With r2SCAN ΔSCF on r2SCAN+rVV10 geometries, we obtain for a surface Ga atom (bonded to 4 O, and to O of the adsorbate; 1.6 Å below the adsorbate-free surface's top heavy atom) beside reacted H2O (split into OH (on Ga and In) and H (on O)) on bare a-InGaZnO4 (adsorbed at an areal density of 0.86/nm²) (remark: its lab check passed, but had no case like this; one small patch, and a learned potential made the glass; its calibration, in a metal, may not carry over; other products may be lower) a Ga 2p3/2 core-electron binding energy (CEBE) from the adsorbate-free substrate's vacuum level on a scale anchored to one measured line of 1124.04 eV.